First-principles data

Task: estimate the DFT (r2SCAN) result for Li3Sb in Fm-3m (+5.4% shear strain between [001] and [110]) (remark: doubtful: differences from other cells or methods may come from unequal k-meshes, smearings or other settings).
Answer: effective mass of electrons 0.36 m_0